Calculated properties

crystal	symmetry	method	result
CaY2Zn3	P4/mmm	DFT-r2SCAN	elastic constant (C11) 84.6 GPa; elastic constant (C12) 37.2 GPa; elastic constant (C13) 37.4 GPa; elastic constant (C33) 86.2 GPa; elastic constant (C44) 42.2 GPa; elastic constant (C66) 44.2 GPa
Ba1 F1 S1	C2/m	DFT-r2SCAN	elastic constant (C44) 19.6 GPa; elastic constant (C55) 31.5 GPa; elastic constant (C66) 27.4 GPa; elastic constant (C15) -4.8 GPa; elastic constant (C25) -4.3 GPa; elastic constant (C35) -1.9 GPa
hexagonal La(OH)3	P63/m	DFT-r2SCAN	elastic constant (C11) 89.4 GPa; elastic constant (C12) 38.7 GPa; elastic constant (C13) 46.9 GPa; elastic constant (C33) 145 GPa; elastic constant (C44) 11.3 GPa
Pd4 Sb1 Sc1	C2/m	DFT-r2SCAN	elastic constant (C44) 48.0 GPa; elastic constant (C55) 10.8 GPa; elastic constant (C66) 48.3 GPa; elastic constant (C15) 9.1 GPa; elastic constant (C25) -10.7 GPa; elastic constant (C35) -8.7 GPa
Ge2 Mg1 Ni1 O6	C2/c	r²SCAN+U	elastic constant (C44) 81.6 GPa; elastic constant (C55) 71.4 GPa; elastic constant (C66) 65.6 GPa; elastic constant (C15) 23.4 GPa; elastic constant (C25) 26.2 GPa; elastic constant (C35) 6.2 GPa
WSeS (tungsten sulfoselenide)	P-3m1	r²SCAN+rVV10	elastic constant (C11) 229 GPa; elastic constant (C12) 49.7 GPa; elastic constant (C13) 10.6 GPa; elastic constant (C33) 49.3 GPa; elastic constant (C44) 15.8 GPa; elastic constant (C14) 0.1 GPa
C24H24B2O6	P-1	r²SCAN+rVV10	elastic constant (C44) 25.4 GPa; elastic constant (C55) 8.7 GPa; elastic constant (C66) 8.2 GPa; elastic constant (C14) 0.4 GPa; elastic constant (C15) 1.5 GPa; elastic constant (C16) -1.8 GPa
MgRh2Sn4	R-3m	DFT-r2SCAN	elastic constant (C11) 124 GPa; elastic constant (C12) 64.7 GPa; elastic constant (C13) 55.8 GPa; elastic constant (C33) 126 GPa; elastic constant (C44) 34.4 GPa; elastic constant (C14) -5.5 GPa
Al4 Ni1 Pt1 Y2	Amm2	DFT-r2SCAN	elastic constant (C11) 167 GPa; elastic constant (C12) 95.1 GPa; elastic constant (C13) 47.1 GPa; elastic constant (C22) 195 GPa; elastic constant (C23) 64.6 GPa; elastic constant (C33) 149 GPa
Ba1 N8 Si6	Imm2	DFT-r2SCAN	elastic constant (C11) 299 GPa; elastic constant (C12) 95.8 GPa; elastic constant (C13) 86.6 GPa; elastic constant (C22) 347 GPa; elastic constant (C23) 71.1 GPa; elastic constant (C33) 392 GPa
Ir3 Mn1 V2	Cmmm	DFT-r2SCAN	elastic constant (C11) 349 GPa; elastic constant (C12) 182 GPa; elastic constant (C13) 206 GPa; elastic constant (C22) 364 GPa; elastic constant (C23) 195 GPa; elastic constant (C33) 398 GPa
Y2Ir4Ga3Sn	P-4m2	DFT-r2SCAN	elastic constant (C11) 194 GPa; elastic constant (C12) 113 GPa; elastic constant (C13) 132 GPa; elastic constant (C33) 202 GPa; elastic constant (C44) 19.8 GPa; elastic constant (C66) 50.2 GPa